{"formula": "cubic hafnium tungstate", "xc": "r2SCAN meta-GGA", "magnetic moment per atom [Bohr magnetons per atom]": 0.0}
{"formula": "monoclinic CsGaSTe", "sg": "C2/c, No. 15", "xc": "r2SCAN meta-GGA", "magnetic moment per atom [Bohr magnetons per atom]": 0.0}